When a surface Ta atom (bonded to 3 N; level with the surface's top heavy atom; one of 12 alike) of bare θ-TaN(0001), ending in Ta is calculated with PBEsol ΔSCF on r2SCAN+rVV10 geometries (remark: its lab check passed, but had no case like this), the ΔBE(Ta 4f7/2) vs. the substrate peak is -0.73 eV.

When a pair of neutral Na and Pd atoms in vacuum (lowest electronic state located, positive if the negative end points away from Pd) is calculated with scalar-relativistic r2SCAN, the net electric dipole at a pair distance of 1.8 Å is -3.42 D, the net electric dipole at a pair distance of 2 Å is -3.75 D and the net electric dipole at a pair distance of 2.2 Å is -4.20 D.

We ran DFT-r2SCAN on Pca2₁ ZrO2 with 6.25% Gd on cation sites, compensated by vacancies on 1.56% of O sites (film orientation (001), +3% biaxial strain, Zr30Gd2O63 simulation cell, one quasi-random structure) (remark: not checked against measurements) and found that its mean static dielectric constant at fixed strain is 31.8, its εzz^S (static, z along the film normal) is 35.6, its mean high-frequency relative permittivity is 4.92, its εa at fixed strain (static, long axis) is 22.6, its κ along b (static, fixed strain) is 37.1 and its ε33^S (static, polar axis c) is 35.6.

We ran r2SCAN ΔSCF on r2SCAN+rVV10 geometries on a Br atom (bonded to Hf; accepting an H bond from O; one of 3 alike) of intact adsorbed HfBr4 on amorphous HfO2 with a surface OH density of 6.7 nm⁻² (surface concentration Γ = 0.84 nm⁻²) (remark: its lab check passed, but had no case like this; one small patch, and a learned potential made the glass) and found that its bromine 3d5/2 ionisation energy referred to the adsorbate-free surface's vacuum level after calibration against a single measured line is 73.22 eV.

When In_Al at the (111) intrinsic stacking fault in aluminium phosphide (F-43m) (charge state 0) is calculated with HSE06 on r2SCAN geometries (VASP) (remark: not checked against measurements), the E_seg at the site nearest the fault plane, negative for binding is -0.013 eV and the E_seg at the most stable site near the fault, negative for binding is -0.017 eV.

We ran harmonic transition-state theory on r2SCAN+rVV10//rev-vdW-DF2 on the reaction Mo(cyclo[C(CHCH3)CHCHCHCHCH])(PhEt)* → Mo(PhEt)* + cyclo[C(CHCH3)CHCHCHCHCH]* on Mo(111) (PhEt: ethylbenzene) (remark: the same calculation in rev-vdW-DF2 missed its lab check on barriers; the barrier may be too low, as DFT didn't follow the whole path) and found that its log10 kf(200 °C) in s⁻¹ is 7.4, its log10 kf(300 °C) in s⁻¹ is 8.3, its log10 kf(400 °C) in s⁻¹ is 9.0 and its lg(k_rev/s⁻¹) at 300 °C, site-normalised, unit coverages is 6.4.

When aqueous Si–O bond cleavage by H2O, assisted by H3PO4, in the low-k organosilicate model cluster Si(CH3)3-OSiH3 (3 additional explicit water molecules, 1 M etchant, direct pathway without adduct formation) is calculated with LC-ωPBE-D3(BJ)/SMD//B3LYP-D4 (remark: this method missed its lab check), the largest free energy barrier at 25 °C measured from the reactants or any preceding minimum is 100.4 kJ mol⁻¹ and the log10 of the pseudo-first-order Eyring rate constant per bond in s⁻¹ at 25 °C and 1 mol/L etchant is -4.8.

We ran HSE06 (relaxed in HSE06) on a peroxide-type STH defect (q = +2) in a-InGaZnO (In/Ga/Zn = 4/2/3) (remark: a learned potential made the glass; not checked against measurements, and a related check on crystals missed) and found that its standard deviation over sites at the top of the valence band of the effective correlation energy U is 0.27 eV.

When an O vacancy filled by one H in amorphous InGaZnO4 (-1 charge state, H–Zn and H–Ga bond lengths 1.66 and 1.71 Å, shortest H···O distance 2.44 Å) is calculated with DFT-r2SCAN (remark: a learned potential made the glass; this method's wavenumbers just missed their lab check), the highest harmonic vibrational frequency of H is 1806 cm^-1 and the Bader charge of H is -0.48 e.

We ran harmonic transition-state theory on optB88-vdW//rev-vdW-DF2 on the surface reaction CH3N(CH3)CH2C(CH3)O(ads) + O(ads) → CH3N(CH3)CH2C(CH2)O(ads) + OH(ads) on Cu(111) (remark: the same calculation in rev-vdW-DF2 missed its lab check on barriers; a lower minimum lies just before the saddle) and found that its 200 °C forward rate constant per site at unit coverages, log10(k/s⁻¹) is 10.9, its 300 °C forward rate constant per site at unit coverages, log10(k/s⁻¹) is 11.0 and its 400 °C forward rate constant per site at unit coverages, log10(k/s⁻¹) is 11.1.

When the gas-phase electron-impact dissociative ionization C2F3I + e⁻ → F⁺ + CF2CI + 2e⁻ (parent molecule: trifluoroiodoethylene) is calculated with r2SCAN-D4//ωB97X-D3(BJ), the thermodynamic energy threshold E_thr at 0 K is 22.28 eV.

When amorphous NbN with one Nb atom replaced by Rh (averaged over sites) is calculated with DFT-r2SCAN (remark: a learned potential made the glass), the Bader charge of Rh is 0.00 e, the volume of the Bader basin of Rh is 16.1 Å³, the local magnetic moment of Rh is 0.0 Bohr magnetons and the distance between Rh and the closest atom is 2.03 Å.